Calculated properties

| Formula | Space group | System | Theory | Remark | Result |
|---|---|---|---|---|---|
| Br-adsorbed Ru(10-10) (θ = 6.5 Br/nm², initially adsorbate-free surface) | - | surface unit cell of 0.92 nm² | r²SCAN+rVV10 | r2SCAN+rVV10's magnetism here may be an artefact; this method missed its lab check on level shifts | work function 4.74 eV; work function change upon surface modification -0.12 eV |
| Ag | Fm-3m | Mg on Ag's site at the 1/2⟨110⟩ edge dislocation, Burgers vector 1/2⟨110⟩, line along ⟨112⟩, glide plane (111), one defect per 9.9 Å of line | RPBE on PBEsol geometries | the same calculation in r2SCAN missed its lab check | defect–dislocation binding energy, positive for attraction 0.04 eV |
| wurtzite aluminum nitride | P63mc | complex of B substituting for Al and O substituting for N, charge 0, spin 1/2, about Cs symmetry, nucleus: Al with 4 N at 1.88 to 1.94 Å, 3.25 Å from the atom with the most spin | DD-PBE0 on HSE06 geometries | the isotropic part lacks core polarization | isotropic ²⁷Al HFCC 74.9 MHz; b(²⁷Al) = (A_∥ − A_iso)/2 3.30 MHz |
| a-InGaZnO4 (cooling rate 270 K/ps) | - | metal with a share of the trapped electrons at an O vacancy holding one H (charge -1; with two electrons trapped on metals) | r²SCAN ΔSCF | not checked against measurements; a learned potential made the glass; most sites may ionize in a larger cell; some sites aren't minima in HSE06; most sites include a lasting rearrangement of the glass; most sites are probably less stable than at charge +1 | In 3d binding energy shift scatter (1σ, 28 sites where the selected atom is In) 0.38 eV |
| rutile tin dioxide | - | complex of Ga substituting for Sn and Ta substituting for Sn, charge +1, spin 1/2, about Cs symmetry, nucleus: Sn with 6 O at 2.05 to 2.09 Å, 4.73 Å from the atom with the most spin, mean of 2 alike | DD-PBE0 on HSE06 geometries | - | spin-up minus spin-down electron count in the atom's Voronoi cell 0.000 electrons |
| amorphous SiBCN with 8 at.% H (Si28B24N54C8H10 model) | - | reaction B-C + HBr → B-Br + H-C of one molecule with one B-C bond, search over bonds of this kind, lowest result | PBE0-D3(BJ) on r²SCAN+rVV10 geometries | the same calculation in r2SCAN+rVV10 missed its lab check on reaction energies; the glass is a bond-switching model; this glass's gap and easiest reactions may be those of defects | reaction energy relative to the gas-phase molecule and the pristine glass (negative = exothermic) -1.64 eV |
| freestanding (110)-oriented nonpolar Pbcn ZrO2 thin film with a thickness of 4 cation layers | - | top and bottom surfaces each with 3 H2O added per 39 Å², Miller indices of the 5.0 × 5.6 × 5.2 Å cell | r²SCAN+rVV10 | this method missed its lab check; the Pbcn crystal isn't quite a minimum; the bare film is only metastable; it may have no barrier to the lower form; only metastable | adsorption energy per H2O relative to the bare film (negative if favorable) -1.603 eV |
| initially bare α-quartz SiO2(0001), closed by siloxane bridges, then modified (added HCl: 3.5 per nm²) | - | recoil ejection of OH from the surface, kick along the outward normal to the group OH as a whole, which has 1 O-Si bond to the surface and whose O lies 0.72 Å below the highest atom, 1.44 nm² cell at 0 K, one trajectory after a recoil of 6.983 eV | r²SCAN molecular dynamics | - | force pulling the OH fragment back toward the surface at 6.38 fs 4.95 eV/Å; force pulling the OH fragment back toward the surface at 14.39 fs 3.89 eV/Å; force pulling the OH fragment back toward the surface at 24.89 fs 1.98 eV/Å; force pulling the OH fragment back toward the surface at 41.39 fs 0.74 eV/Å; force pulling the OH fragment back toward the surface at 62.39 fs 0.34 eV/Å |